Computed values

According to DFT (r2SCAN), rhombohedral LaAlO3 (space group R-3c) (+1.5% shear strain between [1-100] and [11-20]) (remark: without LO-TO splitting) has a highest zone-center phonon of 766 cm-1. At the PET-OMAD-S (machine-learned potential) level, AgHf₂Mo (space group Fm3̄m) (remark: without LO-TO splitting) shows a highest zone-center phonon of 167 cm-1. At the DFT-PBEsol level, Hf4C2SiSn (space group P-6m2) (remark: without LO-TO splitting) shows a highest zone-center phonon of 597 cm-1. According to DFT-PBEsol, TiS (space group P-62m) (remark: without LO-TO splitting) has a highest zone-center phonon of 445 cm-1. According to DFT (r2SCAN), HgPdZr (space group P4/nmm) (remark: without LO-TO splitting) has a highest zone-center phonon of 221 cm-1. According to DFT (r2SCAN), CoLaNiP₂ (space group I4̄m2) (+2% biaxial strain in the (001) plane, other dimensions held) (remark: without LO-TO splitting) has a highest zone-center phonon of 340 cm-1. At the SevenNet-l3i5 (machine-learned potential) level, Hg₃K₆O (space group C2/m) (remark: without LO-TO splitting) shows a highest zone-center phonon of 261 cm-1. According to GFN1-xTB (tight binding), In4NPAs2 (space group P-4m2) (remark: without LO-TO splitting) has a highest zone-center phonon of 370 cm-1. According to EAM (force field), Ag₃Pt (space group Pm3̄m) (+1% uniaxial strain along [111]) (remark: without LO-TO splitting) has a highest zone-center phonon of 194 cm-1. At the DFT-PBEsol level, Al3PAs2 (space group Imm2) (remark: without LO-TO splitting) shows a highest zone-center phonon of 417 cm-1. According to DFT (r2SCAN), Ca₂CdO₆S (space group R3̄) (remark: without LO-TO splitting) has a highest zone-center phonon of 764 cm-1. At the PET-OMat-S (machine-learned potential) level, PbZn3Te4 (space group P-43m) (remark: without LO-TO splitting) shows a highest zone-center phonon of 150 cm-1. At the DFT (r2SCAN) level, Cd₃Hg₂Se₅ (space group I4̄m2) (+2% uniaxial strain along [100], other dimensions held) (remark: without LO-TO splitting) shows a highest zone-center phonon of 184 cm-1. At the DFT (r2SCAN) level, Cd₂Mg₂Te₅Zn (space group R3m) (remark: without LO-TO splitting) shows a highest zone-center phonon of 279 cm-1. At the MACE-MPA-0 (machine-learned potential) level, CaO₈P₂Si (space group C2/m) (remark: without LO-TO splitting) shows a highest zone-center phonon of 1170 cm-1. At the PET-OMat-S (machine-learned potential) level, Ge₂Rh₂Ti (space group I4/mmm) (+3% biaxial strain in the (001) plane, other dimensions held) (remark: without LO-TO splitting) shows a highest zone-center phonon of 283 cm-1.